When a surface Mo atom (bonded to H and 10 Mo, and to Ge of the adsorbate; level with the adsorbate-free surface's top heavy atom; one of 3 alike) beside reacted GeH4 (split into GeH (on Mo) and 3 × H (on Mo)) on bare Mo(110) (coverage 0.89 per nm²) is calculated with RPBE ΔSCF on r2SCAN+rVV10 geometries (remark: its lab check passed, but had no case like this; other products may be lower), the Mo 3d5/2 core-level binding energy (CLBE, Fermi-level reference, aligned to one measured peak) is 227.69 eV and the Mo 3d5/2 BE shift from the substrate signal is -0.20 eV.